DFT results

At the DFT (r2SCAN) level, substitutional Te on the Si site at the 30° Shockley partial dislocation in Si (#227) (Burgers vector 1/6⟨112⟩, line along ⟨110⟩, glide plane (111), core structure: glide set, with its core atoms paired along the line, one defect per 15.4 Å of line) shows a distance from Te to its nearest atom (at the core, charge +1) of 2.65 Å, a Löwdin charge of Te (at the core, charge +1) of 0.32 e, a Hirshfeld moment of Te (at the core, charge +1) of 0.09 μB, a distance of its best site from the core's centre (charge +1) of 1.8 Å and an excess Voronoi volume of its best site in the clean core (charge +1) of 8.2 %. At the DFT (r2SCAN) level, substitutional Te on the As site at the As-core 30° Shockley partial in GaAs (#216) (Burgers vector 1/6⟨112⟩, line along ⟨110⟩, glide plane (111), core structure: glide set, with its core atoms paired along the line, one defect per 16.0 Å of line) shows a distance from Te to its nearest atom (at the core, charge -1) of 2.58 Å, a Löwdin charge of Te (at the core, charge -1) of 0.15 e, a distance of its best site from the core's centre (charge -1) of 0.9 Å and an excess Voronoi volume of its best site in the clean core (charge -1) of 4.6 %.